When PSeBr (space group P2₁/c, No. 14) is calculated with r²SCAN+rVV10, the minimum P–Se interatomic distance is 2.28 angstrom and the minimum P–Br interatomic distance is 2.30 angstrom.
When SbBO₄ (space group I4₁/amd, No. 141) is calculated with DFT-r2SCAN, the bulk modulus divided by modulus of rigidity is 1.75, the longitudinal sound velocity is 8.40 km/s, the shear wave velocity is 4.79 km/s, the Debye sound velocity v_D is 5.32 km/s, the Debye temperature (Θ_D) is 762 K and the minimum lattice thermal conductivity is 2.3 W/m-K.
We ran r²SCAN+rVV10 on Tl₄SClF (space group P2₁/m, No. 11) and found that its calculated smallest direct band-gap energy E_g,dir is 1.75 eV and its bandgap calculated with spin–orbit coupling (SOC) is 1.36 eV.
We ran DFT-r2SCAN on La5Sc4Au4 (space group I4/m) and found that its La-5d N(E_F) per eV per La atom is 0.99, its La-4f N(E_F) per eV per La atom is 0.095, its Sc-3d N(E_F) per eV per Sc atom is 0.89 and its Au-5d N(E_F) per eV per Au atom is 0.049.
When AcNiSb (space group P63/mmc) is calculated with r²SCAN+rVV10, the volume is 25 Å3/atom.
When CaPH (space group P2₁/m, No. 11) is calculated with DFT-r2SCAN, the minimum P–H interatomic distance is 1.44 angstrom and the minimum Ca–H interatomic distance is 2.55 angstrom.
When C₁₂H₁₆O₆ (space group P-1, No. 2) is calculated with r²SCAN+rVV10, the volume is 9 Å3/atom.
When CsSiF₅ (space group Imm2, No. 44) is calculated with DFT-r2SCAN, the electric field gradient V_zz at Cs is -4.50 ×10²¹ V/m², the η_Q(Cs) is 0.52, the Cs quadrupolar coupling constant C_Q (absolute value) is 0.373 MHz, the highest ν_NQR(Cs) is 0.078 MHz, the electric field gradient V_zz at Si is 2.11 ×10²¹ V/m² and the η_Q(Si) is 0.88.
When Ba₂PtBi₅ (space group I4mm, No. 107) is calculated with r²SCAN+rVV10, the spectral width of the hyperbolic regime is 0.00 eV and the interband ε_2 averaged over 800–2500 nm is 40.
When Fr₂Sr₂BiSb (space group P4mm, No. 99) is calculated with r²SCAN shifted to the HSE06 gap + spin-orbit coupling, the static refractive index n(0) is 2.62, the electronic dielectric constant is 6.87, the index of refraction at 589 nm is 3.25, the double refraction at long wavelengths is 0.048, the Δn at 589 nm is 0.031 and the photon energy at which the direct absorption coefficient reaches 1 μm⁻¹ is 1.49 eV.
We ran r²SCAN+rVV10 on brucite Mg(OH)₂ (space group P-3m1, No. 164) and found that its m_e* in the ab plane is 0.44 m_0 and its effective mass of electrons along the crystallographic c axis is 0.50 m_0.
When BiMnTeO₆ (space group P2₁/c, No. 14) is calculated with r²SCAN+U, the m*_h,∥c is 4.0 m_0, the hole effective mass along b is 6.2 m_0 and the effective mass of holes in the a direction is 7.7 m_0.